glassy InGaZnO4, O atom (bonded to 2 Ga and 1 Zn; 2.49 Å from the defect) at an O vacancy holding two H (charge 0; as two H on metals; the missing O was bonded to 2 Ga and 1 Zn; nearest metals Ga at 1.9 Å, Zn at 2.1 Å, Ga at 2.5 Å, Ga at 3.1 Å and Zn at 3.4 Å) | HSE06 on r2SCAN geometries (remark: such values missed their lab check; a learned potential made the glass) | nuclear quadrupole coupling constant C_Q of ¹⁷O 5.32 MHz